HSE06-D3//r²SCAN+rVV10 run on SiH3(NiPr2) adsorbed on the clean Cu2O(111) surface, coverage 0.81 per nm², reacted: split into SiC6H16N (on Cu and O) and H (on Cu), 1 Si-H bond opened (remark: not checked against measurements; other products may be lower) finished: reactive adsorption energy from the gas (negative if exothermic) = -2.92 eV
RPBE//rev-vdW-DF2 run on the reaction Mo(HI)(NH)I* → Mo(NH)I* + HI* on Mo/N-terminated β-Mo2N(001) (remark: this method puts whole depositions too far uphill; the program warned about an electronic state) finished: reaction energy (each species adsorbed separately) = -0.13 eV
optB86b-vdW on r²SCAN geometries run on Ni2Al3 [P-3m1], In migration by the vacancy mechanism, on Al's site, paired with a vacancy of Al, rich limits set by the pure elements or spontaneous vacancies, ignoring other compounds (remark: the same calculation in r2SCAN missed its lab check; an upper bound; diffusion in real samples may be far faster) finished: activation energy of diffusion with equilibrium vacancies (Ni-rich) = 2.48 eV, activation energy of diffusion with equilibrium vacancies (Al-rich) = 3.51 eV
DD-PBE0 on HSE06 geometries run on Si, Au_{Si}–Mn_{i} pair, 0 charge state, spin-2, near-Cs symmetry (remark: sensitive to the k-mesh) finished: net spin on all the Au atoms = -0.07 electrons, net spin on all the Mn atoms = 3.70 electrons, net spin on all the Si atoms = 0.37 electrons
rev-vdW-DF2//r²SCAN+rVV10 run on hydroxylated α-cristobalite SiO2(101) with 4.9 single silanols per nm², reaction O-Co(C5H5)* + N2H4 → O-Co(NHNH2)* + CpH (co-reactant's ligand exchange; following O-H* + CoCp2 → O-Co(C5H5)* + CpH; the grafted Co is bonded to one O and one OH of the surface), 1.63 nm² supercell (remark: not checked against measurements; its electronic state is in doubt; other bonds change too; the reference surface isn't in its lowest form) finished: reaction energy (from the separated reactants to the separated products) = 0.71 eV, desorption energy of the gaseous product = 1.67 eV
HSE06 on r²SCAN+rVV10 geometries run on monoclinic (P21/c) ZrO2 with Y on 3.12% of the cation sites and V on 3.12% of the cation sites, stress-free, one quasi-random Zr30YVO64 cell (remark: not checked against measurements) finished: highest filled level relative to the polar Pca21 phase's (aligned at the anions) = 0.03 eV, lowest empty level relative to the polar Pca21 phase's (aligned at the anions) = -0.03 eV
PBEsol on r²SCAN geometries run on orthorhombic nickel silicide Ni2Si [Pnma, no. 62], La_{Si} (remark: not checked against measurements) finished: solution energy (against bulk La and bulk Si) = 3.64 eV
rev-vdW-DF2 run on NiCl2 adsorbate on the NiSi(111) slab with mixed Ni–Si termination and a pre-existing Cl adlayer of 6.9 atoms/nm², supercell area of 1.16 nm² (remark: this method missed its lab check on clean surfaces; the layer rearranges into a higher form than its reference, and a lower one may exist) finished: adsorption energy (negative if bound) = -2.49 eV
RPBE on rescaled r²SCAN geometries run on hexagonal tungsten carbide WC [P-6m2, no. 187], unsupported (0001) film with a thickness of 0.71 nm, made, 5 atomic layers, W-terminated on both sides, ordered N adlayer of 6.8 atoms/nm² on the top surface (remark: not checked against measurements) finished: adsorption energy per N atom (against ½ N2, negative if bound, without zero-point energy) = -1.51 eV
PBEsol run on Sb at the Mo/TiN coincidence phase boundary, (110) plane of Mo against the Ti-terminated (111) plane of TiN, Γ = 1/0.98 atoms/nm², 14:13 interface supercell, twisted by 0.8°, TiN lattice strained 0.2% and -2.7% (remark: not checked against measurements; an idealized interface, with no sites tried inside the TiN) finished: segregation energy from a substitutional site in bulk Mo (negative if bound) (most stable site) = -0.94 eV
r²SCAN with HSE06 band edges run on cubic indium aluminum phosphide InAl3P4 [P-43m, no. 215], Sb_{In}, ordered alloy (remark: the host's gap may be too narrow) finished: transition level above valence band (+2/+1) = 1.17 eV, transition level below conduction band (+2/+1) = 1.24 eV, transition level above valence band (+1/0) = 1.66 eV, transition level below conduction band (+1/0) = 0.75 eV
r²SCAN+rVV10//rev-vdW-DF2 run on NH2NH adsorbed on Rh(211) precovered with 5.6 Cl per nm², 1.07 nm² cell (remark: the same calculation in rev-vdW-DF2 missed its lab check on clean surfaces; the slab's lower magnetic state isn't used) finished: formation energy (against NH3(g) and H2(g)) = 0.64 eV, change in adsorption energy from the clean surface (positive if weaker) = 0.34 eV
r2SCAN run on alpha-Al2O3, Cu_{i}, M_tot = 1 μ_B at q = +2, M_tot = 0 μ_B at q = +1 (remark: such values missed their lab check) finished: emission width at 0 K (electron capture at charge +2) = 0.79 eV
binary-encounter-Bethe (BEB) theory on Hartree-Fock orbitals with an ωB97M-V threshold run on gaseous CaO, name: calcium monoxide (remark: not checked against measurements) finished: total electron-impact ionization cross section at 8 eV = 0.598 Å²
DD-r²SCAN run on cubic Y2O3 [Ia-3, no. 206], Al_{Y}–Hf_{Y} pair, lowest-energy structure taken separately for each charge (remark: not checked against measurements) finished: lowest principal value of the elastic dipole (positive if it expands the crystal) (charge +1, Fermi level at the valence band top) = -26.3 eV, middle principal value of the elastic dipole (positive if it expands the crystal) (charge +1, Fermi level at the valence band top) = -13.3 eV, highest principal value of the elastic dipole (positive if it expands the crystal) (charge +1, Fermi level at the valence band top) = -9.0 eV
RPBE//rev-vdW-DF2 run on the reaction Cu(hfac)(cod)* → Cu(cyclo[CCH2CH2CHCHCH2CH2CH])(hfac)* + H* on Al-terminated θ-CuAl2(001) precovered with 1.6 hfac per nm², 1.83 nm² cell, cod: 1,5-cyclooctadiene, hfac: hexafluoroacetylacetonate (remark: the barrier may be far too high, as the path may not begin at the reactant's lowest pose; the surface itself rearranges; the layer rearranges into a higher form than its reference, and a lower one may exist; it binds differently on the clean surface) finished: energy of the transition state less that on the clean surface, both relative to the gas = 1.87 eV
r²SCAN+rVV10 run on hydroxylated bixbyite In2O3(111), with 3.4 bridging OH per nm², reaction OH* + tBuOH → OtBu* + H2O (surface group's replacement), 1.78 nm² cell (remark: the product isn't quite the equation's) finished: length of the new In-O bond in the product = 2.26 Å
PW6B95-D3(BJ)//ωB97X-D3(BJ) run on vapor-phase conversion of IrH2F4 and SiH4 into IrH3F3 and SiH3F by exchange of ligands (remark: not checked against measurements; a species has a lower, rearranged form; strong spin-orbit coupling is left out; a species is a high-lying quartet, not what would really form) finished: reaction enthalpy at 298 K = -51.2 kJ/mol
G0W0@ωB97X-D3(BJ)//ωB97X-D3(BJ) run on gaseous Rh(MeCp)(CO)2, name: dicarbonyl(methylcyclopentadienyl)rhodium (remark: not checked against measurements) finished: binding energy of occupied level 7 (counted from the highest, with levels of like energy grouped) = 13.0 eV, binding energy of occupied level 8 (counted from the highest, with levels of like energy grouped) = 13.2 eV, binding energy of occupied level 9 (counted from the highest, with levels of like energy grouped) = 13.7 eV, binding energy of occupied level 10 (counted from the highest, with levels of like energy grouped) = 14.3 eV, binding energy of occupied level 11 (counted from the highest, with levels of like energy grouped) = 14.8 eV, binding energy of occupied level 12 (counted from the highest, with levels of like energy grouped) = 15.4 eV
optB88-vdW//rev-vdW-DF2 run on MoOCl3 adsorbed on Mo(110) with an Al precoverage of 14.3 nm⁻², supercell area of 1.12 nm² (remark: the same calculation in rev-vdW-DF2 missed its lab check on clean surfaces; it may split as it lands; an adsorbed state may be short-lived) finished: change in adsorption energy from the clean surface (positive if weaker) = 1.76 eV
r²SCAN on r²SCAN+rVV10 geometries run on pristine cobalt (0001) substrate, adsorbed product of the step SiH3* → SiH2* + H* (earlier: SiH4 dissociates at its bond to H), adsorbed at a surface density of 1.19 × 10¹⁴ per cm² (remark: the product may have lower forms) finished: work function with the adsorbate = 4.59 eV
r2SCAN run on extra nickel atom in amorphous hydrogenated silicon carbide (a-SiC:H) with H content of 42%, net charge 0, mean of per-cell minimum-energy sites (remark: the glass is a bond-switching model) finished: net spin moment = 0.0 μB
optB88-vdW//rev-vdW-DF2 run on H loss from SiH3N(CH3)2* to give SiH2N(CH3)2* and H* on the Si-terminated (112) facet of tetragonal-phase WSi2 already carrying 8.0 Cl adatoms per nm², supercell area of 1.24 nm² (remark: the same calculation in rev-vdW-DF2 missed its lab check on clean surfaces' barriers; the surface itself rearranges; the layer has a lower arrangement that the search missed; may include a further rebuilding of the surface) finished: activation barrier from the adsorbed reactant = 1.63 eV
r²SCAN+rVV10 run on ferroelectric orthorhombic (Pca2_1) Hf0.5Zr0.5O2(001) sandwiched between RuAl(110) electrodes under short-circuit conditions, thickness = 10 cation planes, ordered alloy configuration, misfit strain applied to the CsCl-type RuAl electrodes, abrupt interfaces and a single domain assumed, polarization w.r.t. nonpolar cubic fluorite (remark: not checked against measurements) finished: out-of-plane polarization in the film's middle as a share of the bulk's = 100 %